Calculations on GaZn$_{5}$Cu$_{6}$ in Cmmm with DFT (r2SCAN) yield a mean Bader atomic volume of copper of 12.7 Å3, a mean Bader atomic volume of zinc of 12.2 Å3 and a mean Bader atomic volume of gallium of 13.4 Å3.